{"compound": "C", "system": "freestanding sheet", "method": "GGA-PBEsol", "calculated energy gap [eV]": 0.00}
{"compound": "trigonal Te", "space_group": "P3121", "system": "+4.5% shear strain between [1-100] and [0001]", "experiment": "unstrained Te (hexagonal, P3121): band gap 0.33 eV", "method": "DFT-LDA", "calculated energy gap [eV]": 0.00}
{"compound": "SnSe", "system": "freestanding sheet, -2% biaxial strain in its plane", "method": "HSE03", "remark": "doubtful: the k-points may have missed a band edge, or a crossing of bands", "calculated energy gap [eV]": 0.98}
{"compound": "HgZnSSe", "space_group": "R3m", "method": "rev-vdW-DF2", "calculated energy gap [eV]": 0.00}